- NiAs-type BaO (P63/mmc), +1.2% uniaxial strain along [1-100]: SG4 static dielectric constant 28.3 [experiment: unstrained BaO (Fm-3m): static permittivity 34 (at 248 and 333 K, 600 MHz)]
- Be5S4Te (I-4m2): DFT (PBEsol) static dielectric constant 7.8
- In4S4TeSe (Imm2): DFT (r2SCAN) static dielectric constant 7.8
- InGa4P5 (R3m), -1% uniaxial strain along [0001]: DFT (PBEsol) (remark: doubtful) static dielectric constant 13.0
- CdZn2Te3 (Cmc2_1): DFT (PBEsol) (remark: doubtful) static dielectric constant 11.3
- LiCaCl3 (R3c): DFT (PBEsol) static dielectric constant 8.4
- Cs2CdCl2Br2 (I4/mmm): DFT-LDA static dielectric constant 7.1
- YGa3N4 (Pmm2): DFT (r2SCAN) static dielectric constant 11.7